amorphous InGaZnO4 of low density (5.24 g/cm³), O atom (bonded to 4 In; 3.81 Å from the defect) at an O vacancy holding one H (charge -1; as H on metal; the missing O was bonded to 1 In and 2 Zn; nearest metals Zn at 1.9 Å, In at 2.4 Å, Zn at 2.8 Å, Ga at 3.2 Å and Ga at 3.4 Å) by HSE06 on r2SCAN geometries (remark: such values missed their lab check; a learned potential made the glass; metals trap two of the electrons, and in HSE06 such forms are almost never as stable as charge +1; the sign means little, as η is near 1) => ¹⁷O C_Q 2.65 MHz